First-principles data

| compound | symmetry | system | functional | remark | result |
|---|---|---|---|---|---|
| F on O's site in free-standing monolayer SnO | - | - | dielectric-dependent range-separated hybrid r2SCAN | such values missed their lab check | (+1/0) level relative to the valence band maximum 3.25 eV; (+1/0) level's depth below the conduction band minimum 2.37 eV; ε(+1/0) vs. vacuum -3.80 eV; (0/−1) level relative to the valence band maximum 3.91 eV; (0/−1) level's depth below the conduction band minimum 1.71 eV; ε(0/-1) vs. vacuum -3.15 eV |
| aqueous cleavage of the B-O bond of B(OH)2-OSi(OH)3 (a cluster model of borosilicate glass) by water (helped by F⁻) | - | 1 M etchant, 3 more waters treated explicitly, associative channel | r2SCAN-D4/SMD//B3LYP-D4 | this method missed its lab check | free energy of the product complex with respect to the isolated reactants at 25 °C -8.2 kJ mol⁻¹ |
| isolated slab with 2 metal-atom layers built from bulk P42/nmc ZrO2 in the (001) orientation | - | indices referred to a 3.6 × 3.6 × 5.2 Å cell, in-plane lattice parameters optimized, as-cut areas used, clean surfaces | PBEsol on r2SCAN+rVV10 geometries | not checked against measurements | surface energy γ (mean of both faces) 0.70 J/m^2; energy with respect to the bulk monoclinic (P21/c) phase 639.7 meV per cation; parent-crystal ΔE vs. bulk monoclinic (P21/c) 78.7 meV per cation; size of the vacuum-level shift from one face to the other 0.00 eV |
| alpha-quartz SiO2 | P3221 | Sc on Si's site, charge +1, spin 1, about C1 symmetry, nucleus: Si with 4 O at 1.61 to 1.66 Å, 1.66 Å from the atom with the most spin | HSE06 | a lower, rearranged state exists; the isotropic part lacks core polarization | ²⁹Si isotropic hf coupling (A_xx + A_yy + A_zz)/3 19.3 MHz; anisotropic ²⁹Si hyperfine constant b (A∥ = a + 2b) 0.59 MHz |
| amorphous indium-gallium oxide (1:1 In:Ga) | - | H atom (neighbours Ga at 1.69 Å (which has 4 O), In at 2.03 Å (5 O); nearest O at 2.48 and 2.48 Å) at interstitial H (charge -1; as H on metal; nearest metals Ga at 1.7 Å, In at 2.0 Å, In at 2.7 Å, Ga at 3.0 Å and In at 3.6 Å) | LAK on r2SCAN geometries | such values missed their lab check, which had only other elements; a learned potential made the glass; usually not the lowest form at this charge | ²H C_Q 0.074 MHz; quadrupole asymmetry parameter η 0.18 |
| Ru | P63/mmc, no. 194 | substitutional Sn solute on the Ru site at the (0001) growth fault (I1) | r2SCAN | this method missed its lab check; the reference site may not be converged | change in fault energy per 1% of sites, estimated for a dilute random solid solution -23.6 mJ/m² |
| otherwise hydrogen-covered (000-1) face of 4H-SiC with bilayer steps | - | reaction SiH2(g) → SiH2* (addition to dangling bonds; the Si atom bridges the two sites) at two neighbouring atoms of a step's edge (bare Si and bare Si), A = 2.62 nm² per surface cell | r2SCAN+rVV10 | the saddle may be that of another motion | Si-Si distance at the transition state (a bond that the reaction forms, shorter of two) 2.36 Å; Si-Si distance at the transition state (a bond that the reaction forms, longer of two) 3.89 Å; lower bound on ν_imag at the transition state 118 cm^-1 |
| WSi2 | I4/mmm, no. 139 | Ge_Si at the (110) stacking fault, 1/4[1-11] translation across the fault plane | RPBE on r2SCAN geometries | not checked against measurements | E_seg at the site nearest the fault plane, negative for binding 0.047 eV; minimum segregation energy among sites near the fault, negative if attractive -0.002 eV |
| amorphous indium-zinc oxide (1:1 In:Zn) | - | O atom (bonded to 2 In and 2 Zn at 2.03 to 2.34 Å), defect-free, melt-quenched sample 2 | r2SCAN with semicore states | such values missed their lab check; a learned potential made the glass | ¹⁷O NMR quadrupolar coupling parameter C_Q 4.21 MHz |
| RuSi(110)/F/RuSi(110) sandwich (CsCl-type RuSi, 6.7 F atoms per nm²) | - | written bottom/top, parallel close-packed rows | r2SCAN + Landauer transport | this method missed its lab check on sharp joins of pure metals; an idealized interface; a lower structure may exist | specific resistance 6.95 fΩ m²; mean electron reflection probability 74.7 %; Landauer conductance per unit area 0.1075 ×10¹⁵ S/m² |
| uncharged 180° domain wall in an SnS-type monolayer of SnSe | - | at +4% strain along the armchair axis with the other axis held, started between two rows, two walls per 10 cells | PBEsol | not checked against measurements; the walls overlap; the wall may be at a saddle, and functionals differ widely | domain-wall energy per unit length (negative when stripes are favoured) 15.36 meV/Å; polar displacement ratio u_max/u_0 (peak between walls over uniform layer) 0.84 |
| (30-32) TB in TaN (WC structure) | - | - | r2SCAN | not checked against measurements; a lower structure may exist | GBE 2.511 J/m^2; interface excess volume per area 0.47 angstrom |
| the gas-phase dissociative ionization e⁻ + SiCl2(NH3) → SiCl(NH3)⁺ + Cl + 2 e⁻ | - | - | B2GP-PLYP-D3(BJ)//ωB97X-D3(BJ) | not checked against measurements | thermochemical onset at 0 K 10.54 eV |
| c-In2O3 | - | Zn replacing In, charge +1, spin 1, on the In site with 6 O at a mean 2.19 Å, about C2 symmetry, nucleus: In with 6 O at 2.14 to 2.21 Å, 2.16 Å from the atom with the most spin, mean of 2 alike | PBEsol on HSE06 geometries | a lower, rearranged state exists; the isotropic part lacks core polarization | isotropic part of the ¹¹⁵In hyperfine interaction -61.4 MHz; axial hyperfine parameter b for indium-115 (with A∥ = a + 2b) -1.16 MHz |
| gas-phase dissociative electron attachment e⁻ + Hf(MeCp)Me → Hf(MeCp) + CH3⁻ | - | - | PBE0-D3(BJ)//ωB97X-D3(BJ) | not checked against measurements | thermochemical onset at 0 K 3.13 eV |
| thermal ALD of TiSi2 on Si-terminated C54-TiSi2(111) from Ti(N(CH3)2)3Cp, then SiHCl3, then H2 | - | doses: 10 Pa for 2 s then 100 Pa for 10 s then 100 Pa for 10 s, with 5 s purges | a mean-field microkinetic model on optB88-vdW//rev-vdW-DF2 (worse than guessing on published processes) | this model missed its lab check; the model has no sink for the precursor's carbon, so any that stays limits growth; saturation is unsure, as dense layers rebuild the surface; no growth of TiSi2, with solid TiN favoured; that may be false, as this functional puts deposition too far uphill; not yet steady | net number of Si atoms deposited per unit area per cycle at 100 °C 0.00 atoms/nm²; net number of Ti atoms deposited per unit area per cycle at 100 °C 0.00 atoms/nm² |
| surface reaction Ti(NH3)Cl(ads) → Ti(HCl)(NH2)(ads) on TiN(100) with N/Ti termination | - | - | r2SCAN+rVV10//rev-vdW-DF2 | this method puts whole depositions too far uphill | energy of reaction with all species adsorbed separately 1.70 eV |
| polar o-HfO2 with 6.25% of the cations replaced by Si | - | biaxially strained (+2%) (111) film, single Hf30Si2O64 SQS, coherent polarization reversal by exchange of the polar and nonpolar spacer layers | PBEsol | not checked against measurements; the polar phase is strongly distorted; another path to the same state is lower | ΔE_sw (switching barrier) 24.9 meV per formula unit |
| the gas-phase dissociative ionization e⁻ + AlF3(NHMe2) → AlF2(NHMe2) + F⁺ + 2 e⁻ | - | - | B2GP-PLYP-D3(BJ)//ωB97X-D3(BJ) | not checked against measurements | thermochemical onset at 0 K 24.53 eV |
| fcc Ir | Fm-3m | Mo on Ir's site next to a vacancy of Ir, in the lowest form on its migration path | r2SCAN | a rival form or path lies close; the same calculation in PBEsol missed its lab check | algebraically smallest eigenvalue of P_ij, the elastic dipole tensor (positive if the crystal expands) -10.5 eV; P_2, elastic dipole tensor eigenvalue with P_1 ≤ P_2 ≤ P_3 (positive for expansion) -10.5 eV; largest eigenvalue of the defect force-dipole tensor (positive when the defect expands the lattice) -10.3 eV |
| BHF(a) → BH(a) + F(a) on the Mo(321) facet | - | - | RPBE//rev-vdW-DF2 | not checked against measurements | energy of reaction with all species adsorbed separately -0.87 eV |
| vacancy-containing HfO2, antipolar o-phase (Pbca), 1.56% of O lattice sites unoccupied without compensation | - | no external stress, supercell composition Hf32O63 | HSE06 on r2SCAN+rVV10 geometries | not checked against measurements | shift of the highest occupied level from its position in the polar Pca2_1 phase, using anion alignment -0.02 eV; conduction band minimum relative to that of the polar Pca21 phase (aligned at the anions) -0.01 eV |
| otherwise H-saturated Si(001)(2×1) | - | reaction SiH2CH3* + H* → SiH2* + CH4(g) (elimination from an adsorbed fragment; the group's CH3 leaves with the other site's H) at the two atoms of one dimer (Si-SiH2CH3 and Si-H), A = 2.36 nm² per surface cell | r2SCAN+rVV10 | not checked against measurements | reaction energy including product desorption, at the best site found 1.11 eV |
| Ga2O3 in the amorphous state | - | O atom (bonded to 3 Ga; 3.39 Å from the defect) at an O vacancy holding one H (charge +1; as H on metal; the missing O was bonded to 3 Ga; nearest metals Ga at 1.7 Å, Ga at 1.9 Å, Ga at 2.5 Å, Ga at 3.1 Å and Ga at 3.5 Å) | HSE06 on r2SCAN geometries | such values missed their lab check; a learned potential made the glass | ¹⁷O NMR quadrupolar coupling parameter C_Q 5.97 MHz |